{"formula": "unsupported (011) nanosheet comprising 8 cationic layers of orthorhombic Pca21-HfO2", "case": "polar axis c, with 2 × (OH⁻ added on the positive face and H⁺ added on the negative face) per 37 Å² cell", "xc": "PBEsol on r²SCAN+rVV10 geometries", "remark": "not checked against measurements; it may have no barrier to the lower form; sensitive to the arrangement of H; only metastable", "electron potential energy in vacuum outside the positive polar surface minus that outside the negative one [eV]": 0.66}
{"formula": "unsupported (111) nanosheet comprising 5 cationic layers of orthorhombic Pca21-Hf0.5Zr0.5O2", "case": "polar axis c, Hf and Zr in alternate planes, at -1.5% biaxial strain, with 1 × (OH⁻ added on the positive face and H⁺ added on the negative face) per 44 Å² cell", "xc": "LDA on r²SCAN+rVV10 geometries", "remark": "not checked against measurements; sensitive to the arrangement of H", "electron potential energy in vacuum outside the positive polar surface minus that outside the negative one [eV]": 0.38}
{"formula": "unsupported (111) nanosheet comprising 5 cationic layers of orthorhombic Pca21-ZrO2", "case": "polar axis c, with 4 HF taken up on each face per 46 Å² cell", "xc": "LDA on r²SCAN+rVV10 geometries", "remark": "not checked against measurements; some molecules are loosely bound and turn easily; sensitive to the arrangement of H", "electron potential energy in vacuum outside the positive polar surface minus that outside the negative one [eV]": -2.13}